Calculated properties

| Compound | Symmetry | Method | D(EF) [per eV per atom] |
|---|---|---|---|
| La₃PI₃ | I4₁32 | r²SCAN+rVV10 | 0.59 |
| Ce₂PH₄ | R-3m | r2SCAN | 0.66 |
| La4GaAsSe2 | P2/m | r²SCAN+rVV10 | 0.29 |
| Ti₂W₂Mn | I4/mmm | r2SCAN | 0.99 |
| Ba₃Pd₂ | R-3c | r2SCAN | 0.51 |
| MgZnGa5 | P4/mmm | r2SCAN | 0.36 |
| La₃AsN | C2/m | r²SCAN+rVV10 | 0.46 |
| BaAuSe3 | P21/m | r²SCAN+rVV10 | 0.11 |
| Ba₃NbP₄ | Pnma | r²SCAN+rVV10 | 0.12 |
| Ni5In3 | Cmmm | r2SCAN | 0.61 |
| Sr₂Au₄ZnSn₃ | P-4m2 | r2SCAN | 0.40 |
| Pd₅AlTe | P4/mmm | r2SCAN | 0.46 |
| V₂W₆Al | C2/m | r2SCAN | 0.67 |
| Tl₄Br₃F₂ | C2/m | r²SCAN+rVV10 | 0.42 |
| Ni₈Ge₂As | C2/m | r2SCAN | 0.58 |
| NiPt₅Al₂ | Pbam | r2SCAN | 0.45 |
| Mn₅Rh₆Sn | Immm | r2SCAN | 0.43 |
| Sc6MgIr5 | Immm | r2SCAN | 0.35 |
| Sc₂Ni₃Ru | P6₃/mmc | r2SCAN | 1.08 |
| Mg₁₂ZnIn₃ | P4/mmm | r2SCAN | 0.35 |
| Zr5Co19P12 | P-62m | r2SCAN | 0.42 |
| Ba₂Pt₄In₃ | Cmce | r2SCAN | 0.40 |
| Hf₆CoBi₂ | P-62m | r2SCAN | 0.55 |
| CaIr₂P | I4₁/amd | r2SCAN | 0.20 |
| LaAg₇Al₅ | Imm2 | r2SCAN | 0.34 |
| SrZnP₂ | Pnma | r2SCAN | 0.067 |
| SrCuSn₂ | Cmcm | r2SCAN | 0.33 |
| Mg2Au5 | C2/c | r2SCAN | 0.26 |
| ZrTaMo | Imma | r2SCAN | 0.99 |
| YAu2Sn | P63/mmc | r2SCAN | 0.40 |
| Sr₂Au₅Ga₃ | P-4m2 | r2SCAN | 0.26 |
| LaCu₂Zn₃ | P6/mmm | r2SCAN | 0.47 |